Simulation summary

| Formula | Symmetry | Functional | Electron band mass [mₑ] |
|---|---|---|---|
| AgBr3 | R-3m | r2SCAN+rVV10 | 0.29 |